Calculated properties

N_O-H complex near the a-HfO₂/a-InGaZn₄O₇ interface, within non-crystalline InGaZn₄O₇, 6.7 Å from interface no. 1
functional: HSE
remark: one site in one model; the passivant doesn't stay bonded at the defect; this method missed its lab check
a_iso (14N, atom with the most spin, q = +1): 28.2 MHz

vacant O site with nitrogen introduced, located close to where amorphous Al₂O₃ meets the (001) face of bixbyite In₂O₃, within non-crystalline Al₂O₃, 0.1 Å from interface no. 1
functional: HSE
remark: one site in one model; this method missed its lab check
a_iso (14N, atom with the most spin, q = 0): 18.7 MHz

an O vacancy with added N near the interface of amorphous Al2O3 on amorphous InGaZnO4, 2.0 Å into the amorphous Al2O3 from interface 1
functional: HSE
remark: one site in one model; this method missed its lab check
a_iso (14N, atom with the most spin, q = +2): 28.3 MHz

oxygen-vacancy–nitrogen complex near the interface of an amorphous HfO₂ film on amorphous In₃GaZn₂O₈, within non-crystalline In₃GaZn₂O₈, 0.5 Å from interface no. 1
functional: HSE
remark: one site in one model; this method missed its lab check
a_iso (14N, atom with the most spin, q = +2): 22.7 MHz

oxygen-vacancy–nitrogen complex near the interface of an amorphous Al₂O₃ film on amorphous InGaZn₄O₇, within non-crystalline Al₂O₃, 1.9 Å from interface no. 1
functional: HSE
remark: one site in one model; this method missed its lab check
a_iso (14N, atom with the most spin, q = +4): 42.5 MHz

oxygen-vacancy–nitrogen complex near the interface of an amorphous Al₂O₃ film on amorphous InGa₃Zn₂O₈, within non-crystalline InGa₃Zn₂O₈, 0.3 Å from interface no. 1
functional: HSE
remark: one site in one model; this method missed its lab check
a_iso (14N, atom with the most spin, q = +4): 18.6 MHz

oxygen-vacancy–nitrogen complex near the interface of an amorphous HfO₂ film on amorphous In₂O₃, within non-crystalline In₂O₃, 1.3 Å from interface no. 1
functional: HSE
remark: one site in one model; this method missed its lab check
a_iso (14N, atom with the most spin, q = +2): 36.5 MHz

an O vacancy with added N near the interface of amorphous SiO2 on amorphous InGaZnO4, 0.7 Å into the amorphous InGaZnO4 from interface 2
functional: HSE
remark: one site in one model; this method missed its lab check
a_iso (14N, atom with the most spin, q = +2): 36.3 MHz